Computed values

[DFT (r2SCAN)] cubic dysprosium oxide, carbon interstitial (C_i) (remark: the spin is unsure; a lower state may be missing; this charge state isn't settled; 4f moments left out): local magnetic moment on the C atom in charge state +1, within its PAW sphere = 0.34 μ_B, local magnetic moment on the C atom in charge state 0, within its PAW sphere = 0.61 μ_B, local magnetic moment on the C atom in charge state -1, within its PAW sphere = 0.30 μ_B
[DFT (r2SCAN)] hexagonal lanthanum oxide in P-3m1, carbon dopant on an oxygen site (CO), 1a site, nearest neighbours 6 La + 6 O, d_avg = 2.94 Å (remark: the spin is unsure): local magnetic moment on the C atom in charge state +2, within its PAW sphere = 0.64 μ_B, local magnetic moment on the C atom in charge state 0, within its PAW sphere = 0.75 μ_B, local magnetic moment on the C atom in charge state -1, within its PAW sphere = 0.36 μ_B
[DFT (r2SCAN)] YAG (YAG), carbon interstitial (C_i) (remark: the spin is unsure; a lower state may be missing): local magnetic moment on the C atom in charge state -1, within its PAW sphere = 0.30 μ_B
[DFT (r2SCAN)] ordered In0.125Al0.875N in Cm, carbon dopant on a nitrogen site (CN), chemically ordered alloy, 2a site, 4 Al neighbors, mean bond length 1.92 Å (remark: the spin is unsure; this charge state isn't settled): local magnetic moment on the C atom in charge state +4, within its PAW sphere = 0.22 μ_B, local magnetic moment on the C atom in charge state +1, within its PAW sphere = 0.60 μ_B, local magnetic moment on the C atom in charge state 0, within its PAW sphere = 0.32 μ_B
[DFT (r2SCAN)] HfZrO4 in P21, C on O's site, an ordered alloy, on the 2a site with 2 Zr + 2 Hf + 4 O neighbours at a mean 2.38 Å (remark: this charge state isn't settled): local magnetic moment on the C atom in charge state +3, within its PAW sphere = 0.35 μ_B, local magnetic moment on the C atom in charge state +1, within its PAW sphere = 0.35 μ_B, local magnetic moment on the C atom in charge state -1, within its PAW sphere = 0.36 μ_B
[r2SCAN+rVV10] wurtzite cadmium selenide, carbon dopant on a selenium site (CSe) (remark: the spin is unsure): local magnetic moment on the C atom in charge state -1, within its PAW sphere = 0.33 μ_B